Calculated properties

r2SCAN+rVV10 shifted to the HSE06 gap predicts that BiSnSr$_{2}$P (P2$_{1}$/m) has a refractive index at 589 nm for light polarized at 37° to a of 3.50, an index of refraction along b at a wavelength of 589 nm of 4.69 and a refractive index (589 nm, 21° from c) of 4.75.
r2SCAN+U shifted to the HSE06 gap predicts that K2MnV2O7 (P-421m) has a refractive index for 589 nm light polarised normal to the c axis of 1.88 and a c-axis refractive index at 589 nm of 1.85.
r2SCAN shifted to the HSE06 gap predicts that AgNO$_{3}$ (P2$_{1}$2$_{1}$2) has a refractive index for 589 nm light polarised parallel to the a-axis of 1.76, an index of refraction along b at a wavelength of 589 nm of 1.94 and a c-axis refractive index at 589 nm of 2.04. As measured, AgNO3 (Pbca) has a refractive index of 1.729 (at 589 nm) and a refractive index of 1.744 (293 K).
r2SCAN+U shifted to the HSE06 gap gives SnMn$_{3}$O$_{8}$ (P6$_{3}$mc) a refractive index for 589 nm light polarised normal to the c axis of 2.53 and a c-axis refractive index at 589 nm of 2.33.
r2SCAN+rVV10 shifted to the HSE06 gap gives C12H10Cl2N2O4Pd (P-1) a refractive index at 589 nm for light polarized at 20° to a of 1.66, a refractive index at 589 nm for light polarized at 37° to b of 1.97 and a refractive index (589 nm, 27° from c) of 2.10.
r2SCAN shifted to the HSE06 gap gives EuHfP$_{2}$O$_{8}$ (C2/m) an index of refraction along b at a wavelength of 589 nm of 1.68, a refractive index at 589 nm for light polarized at 4° to a of 1.69 and a refractive index at 589 nm nearly normal to the ab plane of 1.78.
r2SCAN+rVV10 shifted to the HSE06 gap predicts that PuLaH$_{2}$Cl$_{4}$ (P-6m2) has a refractive index for 589 nm light polarised normal to the c axis of 1.93 and a c-axis refractive index at 589 nm of 1.81.
r2SCAN+U shifted to the HSE06 gap gives CrGa$_{2}$BiO$_{6}$ (C2/c) a refractive index at 589 nm for light polarized at 9° to a of 2.08, an index of refraction along b at a wavelength of 589 nm of 2.16 and a refractive index at 589 nm nearly normal to the ab plane of 2.20.
r2SCAN shifted to the HSE06 gap gives rhombohedral Cs2U3RuO12 (R-3m, rhombohedral) a refractive index for 589 nm light polarised normal to the c axis of 2.29 and a c-axis refractive index at 589 nm of 2.44.
r2SCAN shifted to the HSE06 gap gives In$_{2}$CoIO$_{8}$ (Cmmm) a refractive index for 589 nm light polarised parallel to the a-axis of 2.39, an index of refraction along b at a wavelength of 589 nm of 1.98 and a c-axis refractive index at 589 nm of 2.20.
r2SCAN+rVV10 shifted to the HSE06 gap predicts that CuCaRb$_{2}$Cl$_{5}$ (Cmc2$_{1}$) has a refractive index for 589 nm light polarised parallel to the a-axis of 1.71, an index of refraction along b at a wavelength of 589 nm of 1.68 and a c-axis refractive index at 589 nm of 1.68.
r2SCAN+rVV10 shifted to the HSE06 gap predicts that trigonal CsPbPuI6 (P312, trigonal) has a refractive index for 589 nm light polarised normal to the c axis of 1.96 and a c-axis refractive index at 589 nm of 1.94.